Simulation summary

1. monoclinic HfO2 (P21/c), C on O's site next to Mg on Hf's site: HSE06 binding energy (positive if they attract) (Fermi level at mid-gap) 3.21 eV, binding energy (positive if they attract) (Fermi level at the conduction band's bottom) -1.52 eV, binding energy (positive if they attract) (between neutral defects) 5.25 eV